When the (10-10) surface plane of GdPdSb [P6₃mc, #186] (t_film = 7.9 Å) is calculated with HSE06, the largest single-site spin moment (m_max) is 7.108 Bohr magnetons.